Simulation summary

| Compound | Space group | Case | Method | Remark | Result |
|---|---|---|---|---|---|
| amorphous multicomponent oxide with In, Ga and Zn cations in a mole ratio of 5:1:6 | - | Zn atom (bonded to 3 O; 3.15 Å from the defect) at an O vacancy with one H 2.7 Å away (charge -1; as H on metal; the missing O was bonded to 1 In, 1 Ga and 1 Zn; the metals nearest to the vacant site are Ga at 1.6 Å, Zn at 1.7 Å, In at 2.3 Å, Zn at 3.2 Å and Zn at 3.7 Å) | HSE06 on r²SCAN geometries | such values missed their lab check; a learned potential made the glass; it may ionize in a larger cell; metals trap two of the electrons, and in HSE06 such forms are almost never as stable as charge +1 | ⁶⁷Zn NQCC (C_Q) 52.1 MHz |
| surface step NH3* + F* → NH2* + HF* on the (111) face of platinum | - | - | harmonic transition-state theory on r²SCAN+rVV10//rev-vdW-DF2 | the same calculation in rev-vdW-DF2 missed its lab check on barriers; a lower minimum lies just before the saddle | log10 of the forward rate coefficient in s⁻¹ per surface site at 200 °C, for unit coverages of the reactants 6.4; log10 of the forward rate coefficient in s⁻¹ per surface site at 300 °C, for unit coverages of the reactants 7.4; log10 of the forward rate coefficient in s⁻¹ per surface site at 400 °C, for unit coverages of the reactants 8.2 |
| hafnium dioxide (HfO2) | Pca21, orthorhombic | defect pair of an O vacancy and Sc at the Hf position, most stable geometry for each charge state | DFT (r2SCAN) | the supercell may bias an open shell's anisotropy; not checked against measurements | minimum principal component of the elastic dipole tensor for q = 0 (positive = expansive) -3.6 eV; median of the three elastic dipole tensor eigenvalues for the defect with charge 0 (positive when the crystal tends to expand) -0.6 eV; highest principal component of the elastic dipole tensor, P_max (charge state 0, positive for expansion of the host) 1.7 eV |
| bare β-Ga2O3 (010) surface | - | surface Ga atom (bonded to 3 O, and to Zn of the adsorbate; 0.1 Å below the adsorbate-free surface's top heavy atom) beside reacted ZnEt2 (split into C2H5Zn (on Ga and O) and C2H5 (on Ga)), adsorption density 0.73 nm⁻² | r²SCAN ΔSCF on r²SCAN+rVV10 geometries | its lab check passed, but had no case like this; the surface is metastable, as it has a lower form; its calibration, in a metal, may not carry over; other products may be lower | EB(Ga 2p3/2) (adsorbate-free surface E_vac = 0, calibrated to one experimental line) 1123.26 eV |
| gas-phase ligand transfer BHBr2 + BH3 → BH2Br + BH2Br | - | - | ωB97X-D3(BJ) | - | ΔS of reaction at 1 bar and 298 K 12.4 J/(mol K); ZPE contribution to the enthalpy of reaction 3.2 kJ/mol |
| ordered Hf0.5Zr0.5O2 | Pc, monoclinic | defect pair of the H interstitial and Ta at the Hf position, total spin moment of 1 μB in the +1 charge state and 0 μB in the 0 charge state, with a metastable structure in the +1 charge state | HISS + one-dimensional multiphonon theory with HSE06 coupling | one charge is never the lowest (negative U); a lower electronic state was found; one vibration describes it poorly; the host also self-traps holes; such values missed their lab check badly, and real capture can be far faster | σp (direct multiphonon, 300 K, q = 0) 4e-18 cm² |
| a-InZnO (In:Zn = 1:5) | - | Zn atom (with a share of the trapped electrons; neighbours O at 1.97, 2.00 and 2.05 Å; nearest metal In at 2.55 Å; 1.98 Å from the defect) at an O vacancy with one H 4.0 Å away (charge -1; as H on metal; the missing O was bonded to 4 Zn; the metals nearest to the vacant site are In at 1.9 Å, Zn at 2.0 Å, Zn at 2.0 Å, Zn at 2.0 Å and In at 3.2 Å) | DFT (r2SCAN) | a learned potential made the glass; it may ionize in a larger cell; metals trap two of the electrons, and in HSE06 such forms are almost never as stable as charge +1 | ns(defect) − ns(no defect) within the same atom's sphere 0.06 |
| gallium monoarsenide (GaAs) | - | defect pair of Ga on the As site and As on the Ga site, charge +1, spin 1/2, about Cs symmetry, nucleus: Ga with 3 As at 2.43 to 2.48 Å and 1 Ga at 2.49 Å, 2.49 Å from the atom with the most spin, mean of 2 alike | r²SCAN on HSE06 geometries | probably depends on the cell's size; sensitive to the k-mesh; the isotropic part lacks core polarization; in a test radical the isotropic part was over 25% off the all-electron value | ⁶⁹Ga isotropic hyperfine coupling 168 MHz; axial hyperfine coupling constant b of ⁶⁹Ga (with A∥ = a + 2b) 37.1 MHz |
| pristine (10-10) face of AlN | - | ordered monolayer of the amine C12H27N (R-NH2 → RNH2*, R = dodecyl), molecules packed at 3.24 per nm², 1 to a cell | BEEF-vdW on rev-vdW-DF2 geometries | not checked against measurements; protons moved, so the layer isn't quite the equation's product | SAM formation energy per molecule vs the unfunctionalized surface and gas-phase precursor (negative if exothermic) -3.00 eV |
| α-aluminium oxide | - | defect pair of an Al vacancy and Hf at the Al position, charge +2, spin 2, about C1 symmetry, nucleus: O with 3 Al at 1.89 to 1.96 Å, 3.22 Å from the atom with the most spin | hybrid DFT (HSE06) | the ground state is unsure | ¹⁷O Fermi contact term -12.8 MHz; ¹⁷O anisotropic hfi parameter (A∥ − a)/2 -30.8 MHz; e²qQ/h for ¹⁷O -13.3 MHz; quadrupole asymmetry parameter 0.24; integrated spin magnetization in the atom's Voronoi volume 0.804 electrons; s contribution to the site's PAW-sphere spin magnetisation 0.012 electrons |
| Co adatom at a close-packed V(110) step | - | - | transition-state theory on RPBE with PBEsol's prefactor | the same calculation in r2SCAN+rVV10 missed its lab check on barriers; the adatom is metastable, as it's lower once it enters or rearranges the surface; the program warned about an electronic state; functionals disagree on its spin | interlayer mass-transport rate per path, hopping mechanism, downward, at 25 °C 1e-09 s⁻¹; interlayer mass-transport rate per path, hopping mechanism, downward, at 100 °C 2.1e-05 s⁻¹; interlayer mass-transport rate per path, hopping mechanism, downward, at 250 °C 1.7 s⁻¹; interlayer mass-transport rate per path, hopping mechanism, downward, at 400 °C 910 s⁻¹ |
| single antimony atom on the (0001) face of rhenium | - | - | r²SCAN+rVV10 | - | shortest interatomic distance to Re at the top of the lowest hopping barrier 2.64 Å; adatom height at the transition state of the easiest hop, relative to the clean surface's outermost atom 2.23 Å; q_Bader at the saddle point of the easiest hop 0.01 e; abs(ms) of the adatom from Hirshfeld partitioning, saddle point of the lowest-barrier hop 0.00 μ_B |
| atomic Si adsorbed on the Si/W-terminated surface of (110)-oriented C11b WSi2 | - | without surface reconstruction | DFT-PBEsol | not checked against measurements; this ideal face wouldn't be stable in equilibrium; may not be converged with the cell's size | effective formation energy with chemical potentials set by the stoichiometric bulk crystal at 300 °C -0.28 eV |
| the reaction 8/3 Ti(CH3)Cl3(g) + 8/3 [Al(CH3)2Cl]2(g) → TiAl2(s) + 5/3 TiCl4(g) + 10/3 Al(CH3)Cl2(g) + 10 CH3(g) | - | - | r²SCAN+rVV10//rev-vdW-DF2 | this method missed its lab check, putting depositions too far uphill | electronic reaction energy ΔEr 19.49 eV; ΔrG at 200 °C, pi = 1 bar for every gas 11.88 eV; ΔrG at 300 °C, pi = 1 bar for every gas 10.51 eV; ΔrG at 400 °C, pi = 1 bar for every gas 9.16 eV |
| product complex for the gas-phase protonolysis reaction Rh(CH3O)2F4 + CH3OH → Rh(CH3O)3F3 + HF | - | 2S + 1 = 4 | ωB97X-D3(BJ) | - | H–F separation for the bond created by the reaction 0.97 Å; Mayer bond order of the H–F bond formed in the reaction 0.84 |
| amorphous In-Ga oxide (In:Ga = 1:2) | - | O atom (bonded to 3 In and 1 Ga; 2.48 Å from the defect) at an O vacancy holding two H (charge 0; as two H on metals; the missing O was bonded to 2 Ga; nearest metals Ga at 1.7 Å, Ga at 1.9 Å, Ga at 2.6 Å, In at 3.4 Å and In at 3.5 Å) | LAK on r²SCAN geometries | such values missed their lab check; a learned potential made the glass; includes a lasting rearrangement of the glass | ¹⁷O C_Q 3.56 MHz |